Simulation summary

| Crystal | Symmetry | System | Functional | Magnetization M [Bohr magnetons per atom] | experiment |
|---|---|---|---|---|---|
| orthorhombic YFe₁₀Si₂ | Immm | - | PBE | 1.5 | YFe10Si2 (ThMn12 type, I4/mmm): saturation moment per atom = 1.082 μB (77 K) |
| orthorhombic Mn₂Au | Cmcm | - | PBEsol | 0.0 | - |
| hexagonal Co₃Ru | P6̄m2 | - | PBEsol | 1.0 | - |
| 1T-FeI₂ | - | -1% uniaxial strain along [11-20] | rev-vdW-DF2 | 0.0 | - |